Calculations on orthorhombic Cu3Ge (-1.5% uniaxial strain along [001]) with vdW-DF-cx yield an atomic volume of 12.5 A^3/atom.
Calculations on Mg3CdZn2Se6 (P3m1) with TM (remark: doubtful: it includes the strain energy of another functional's geometry) yield a formation energy of -0.90 eV per atom.
Calculations on Ti2ZnGe3 (Amm2) (+1% biaxial strain in the (100) plane) with r²SCAN+SOC yield an atomic volume of 15.9 A^3/atom.
With BEEF-vdW, we obtain for Sn2Si3Ge3 (Pm) (remark: without LO-TO splitting) a highest-frequency Γ mode without LO–TO splitting of 375 cm⁻¹.
Calculations on MgZnCdSSe2 (Cc) with PET-OMat-S+D3(BJ) (machine-learned potential) yield an atomic volume of 24.4 A^3/atom.
With PBEsol, we obtain for SrPdRuGe2 (I-4m2) a product of resistivity and electron mean free path in the ab plane of 21.96 10⁻¹⁶ Ω m², a ρ_0λ along c of 16.08 10⁻¹⁶ Ω m², a ν_VRH of 0.242, a longitudinal sound velocity v_l (polycrystalline) of 4.741 km/s, a polycrystalline shear wave velocity of 2.767 km/s and a θ_D^el of 343.4 K.
With PET-MAD-S 1.6 (machine-learned potential), we obtain for TiTaNb2Mo4 (R-3m) (remark: without LO-TO splitting) a highest-frequency Γ mode without LO–TO splitting of 234 cm⁻¹.
With PBEsol, we obtain for FeMg2 (Cmcm) a total magnetic moment per atom of 0.75 μB/atom.